Simulation summary

Task: estimate the PET-MAD-S 1.6+D3(BJ) (machine-learned potential) result for C₁₂H₄I₄O₂S₄ (space group P1̄) (at 1.5 GPa).
Answer: lowest optical phonon at the zone centre (negative if imaginary) 44.56 cm⁻¹